At the HSE06 level, a (10-10)-oriented hexagonal Cr1 P1 Pd1 surface in P-62m, No. 189 (5.5 Å film) (remark: doubtful: it includes the strain energy of another functional's geometry) shows an E_surf of 1.30 J/m2.

According to vdW-DF3-opt2, the (10-10) surface of Cu5Al in P-62m (7.6 Å film) (remark: doubtful: it includes the strain energy of another functional's geometry) has an E_surf of 1.86 J/m2.

According to LDA, the neutral He interstitial (He_i) in tetragonal Al2 Ti3 W1 in P4/mmm, No. 123 (24-atom cell, from the pure elements) (remark: doubtful: it includes the strain energy of another functional's geometry) has an E_f of 2.81 eV.

According to HSE06, Pt on the Ge site (Pt_Ge) in orthorhombic copper germanium sulphide in Imm2, No. 44 (1 in 5) has a N(E) within ~0.4 eV of E_F of 0.108 states/eV per atom.

At the LDA level, a neutral Rh monovacancy (V_Rh) in orthorhombic Ir1 Mo2 Rh1 in Pmm2, No. 25 (32-atom cell) shows a N(E) within ~0.4 eV of E_F of 0.811 states/eV per atom.

According to r2SCAN+rVV10, a neutral Ni monovacancy (V_Ni) (site 1 of 3) in tetragonal Au1 La2 Ni4 Sb3 in P-4m2, No. 115 (30-atom cell) has a N(E) within ~0.4 eV of E_F of 0.546 states/eV per atom.

According to LDA, rhombohedral Bi1 O6 Ru2 Sc1 in R3, No. 146 (remark: doubtful: the average over energy may be far from the value at the Fermi level itself, and can even change the other way) has a N(E) within ~0.4 eV of E_F of 0.667 states/eV per atom.

At the r²SCAN level, orthorhombic distrontium stannate in Cmce, No. 64 shows a formation energy from the elements of -2.68 eV/atom.

According to SevenNet-l3i5 (machine-learned potential), a (010)-oriented monoclinic Al1 F6 In2 surface in C2/m, No. 12 (14.5 Å film) has an E_surf of 0.12 J/m2.

At the HSE06 level, the (010) surface of AgIn5 in Cmmm (13.1 Å film) shows a calculated VBM–CBM gap of 0.00 eV.

At the HSE06 level, Zn substituting for Ag (site 1 of 2) in BaAg2SnSe3Te in P1 (1 in 8) (remark: doubtful: it includes the strain energy of another functional's geometry) shows a substitution energy of 0.52 eV.

At the r2SCAN+SOC level, a (110)-oriented tetragonal Ru5 Y1 Zr4 surface in P4/mmm, No. 123 (4.6 Å film) (remark: doubtful: it includes the strain energy of another functional's geometry) shows an E_surf of 2.01 J/m2.